Computed values

formula  space group  system  theory  remark  result  lab value
Sr₂La₂Ag₂Se₅S  C2/m  -  DFT (PBEsol)  doubtful  static dielectric constant 16.7  -
SnS₂  Fd-3m  +5.4% shear deformation between [001] and [110]  DFT-LDA  doubtful  mean electronic relative permittivity 7.247; long-wavelength refractive index (mean over directions) 2.692  unstrained SnS2 (P-3m1): electronic permittivity 7.6 (in the basal plane, infrared reflectivity), refractive index 2.85 (at 589 nm, middle principal value)
Ti₃RePt₂  P4/mmm  -  r2SCAN meta-GGA  -  density of states within about 0.2 eV of the Fermi level 0.864 states/eV per atom  -
KGaGeSe₃S  P1  -  r2SCAN meta-GGA  -  mean distance from Se to its 2 nearest neighbours 2.400 Å  -
In2Al3As3P2  Imm2  -  vdW-DF-cx  -  electron effective mass 0.13 m_e  -
PdAu₂In  I-4m2  -  HSE06 hybrid DFT  -  longitudinal speed of sound in a polycrystal 3.398 km/s; transverse speed of sound in a polycrystal 1.269 km/s; elastic Debye temperature 165.1 K  -
Mg₃Zn₂S₃Se₂  R3m  -1.5% uniaxial deformation along [1-100]  r2SCAN meta-GGA  -  lowest optical phonon at the zone centre (negative if imaginary) 34.04 cm⁻¹  -
orthorhombic Ba₂In₂O₅  -  -  MACE-MPA-0 (machine-learned potential)  -  lowest optical phonon at the zone centre (negative if imaginary) 75.04 cm⁻¹  -
Y₂PdZnO₆  R-3  -  r²SCAN+rVV10  -  formation energy -2.45 eV/atom  -
SrCaO₄  C2  biaxially strained by +1.5% in the (001) plane  PBE0  -  calculated smallest direct gap 6.298 eV  -
monoclinic In₂Ge₂O₇  -  biaxially strained by +1.5% in the (001) plane  r2SCAN meta-GGA  -  longest distance from In to its first shell of neighbours 2.260 Å; strain normal to the (001) plane -1.588 %  -
CsKBr₂  Fm-3m  cell parameters taken from RbKBr₂  LAK  -  calculated band gap 5.42 eV  -